Crystal  Space group  Theory  Mean atomic volume [A^3/atom]
SrMgInSn2  I-4m2  r2SCAN  29.0
monoclinic AlBBaO4  Cm  r2SCAN  13.6
orthorhombic Hg3MgTe4  Pmn2_1  r²SCAN+rVV10  34.4
tetragonal BK2O8P2  I-42d  r2SCAN  14.7
triclinic C10H21NO7Zn  P-1  r²SCAN+rVV10  7.9
tetragonal Hf2Si2V  P4/mbm  r2SCAN  16.5
rhombohedral CoLa2  R-3m  r2SCAN  29.4
12L-perovskite Ba4GdIr3O12  -  r2SCAN  14.8